According to PBEsol on HSE06 geometries, interstitial F next to interstitial O in 4H-SiC [P63mc] (4H polytype, charge 0, spin 1/2, about Cs symmetry, nucleus: Si with 4 C at 1.88 to 1.91 Å, 4.6 Å from the atom with the most spin) (remark: this charge is never the stable one; the isotropic part lacks core polarization) has a ²⁹Si Fermi contact term of -27.6 MHz and a b(²⁹Si) (A∥ = a + 2b) of -5.08 MHz.
According to HSE, P on Ge's site next to a vacancy of Si in zinc-blende SiGe [F-43m] (an ordered alloy, charge 0, spin 1/2, about Cs symmetry, nucleus: Si with 4 Ge at 2.39 to 2.43 Å, 5.91 Å from the atom with the most spin, mean of 2 alike) (remark: the isotropic part lacks core polarization) has a ²⁹Si Fermi contact term of -19.9 MHz and a b(²⁹Si) (A∥ = a + 2b) of -4.04 MHz.
According to HSE, Ni on Si's site in diamond cubic Si [Fd-3m] (charge -1, spin 1/2, about Cs symmetry, nucleus: Si with 4 Si at 2.35 to 2.36 Å, 3.85 Å from the atom with the most spin, mean of 2 alike) (remark: not the lowest state that a search found; the ground state is unsure; the isotropic part lacks core polarization) has a ²⁹Si Fermi contact term of -26.4 MHz and a b(²⁹Si) (A∥ = a + 2b) of -3.43 MHz.
At the r²SCAN on HSE06 geometries level, V_Si in beta-silicon nitride (charge 0, spin 1, about Cs symmetry, nucleus: Si with 4 N at 1.71 to 1.74 Å, 1.71 Å from the atom with the most spin, mean of 2 alike) (remark: the isotropic part lacks core polarization) shows a ²⁹Si Fermi contact term of 15.2 MHz and a b(²⁹Si) (A∥ = a + 2b) of -0.25 MHz.
At the DD-PBE0 on HSE06 geometries level, N_O in Si2N2O (disilicon dinitride oxide) [Cmc21, No. 36] (charge 0, spin 1/2, about Cs symmetry, nucleus: Si with 1 O at 1.62 Å and 3 N at 1.72 to 1.73 Å, 3.87 Å from the atom with the most spin, mean of 2 alike) (remark: the isotropic part lacks core polarization) shows a ²⁹Si Fermi contact term of 1.23 MHz and a b(²⁹Si) (A∥ = a + 2b) of -0.30 MHz.
At the r²SCAN on HSE06 geometries level, Al on Si's site next to N on O's site in alpha-quartz SiO2 [P3221] (charge +1, spin 1/2, about C1 symmetry, nucleus: Si with 3 O at 1.59 to 1.63 Å and 1 N at 1.82 Å, 1.82 Å from the atom with the most spin) (remark: the isotropic part lacks core polarization) shows a ²⁹Si Fermi contact term of 22.0 MHz and a b(²⁹Si) (A∥ = a + 2b) of -1.07 MHz.
At the DD-PBE0 on HSE06 geometries level, V_Si in zircon-type hafnium orthosilicate (charge -2, spin 1, about C2 symmetry, nucleus: Si with 4 O at 1.62 to 1.63 Å, 3.4 Å from the atom with the most spin, mean of 2 alike) (remark: this charge is never the stable one; the isotropic part lacks core polarization) shows a ²⁹Si Fermi contact term of 0.17 MHz and a b(²⁹Si) (A∥ = a + 2b) of -0.25 MHz.